First-principles data

We ran PBEsol+D3(BJ) on a neutral N vacancy (site 2 of 3) in Ga6AlN3P4 (space group R3m) (56-atom cell, from the pure elements) (remark: doubtful: it includes the strain energy of another functional's geometry) and found that its E$_{f}$ is 2.58 eV.